First-principles data

GeO2/Ge(001) interface with a nearby oxygen vacancy, a-GeO2 side, 4.8 Å from interface 1, site with 2 Ge nearest neighbors; HISS (remark: one site in one model; one charge is only metastable; not converged with the cell's size; the same calculation in HSE06 missed its lab check); trap energy E_T − E_V for the +2/+1 transition, referenced to the Ge valence band -1.20 eV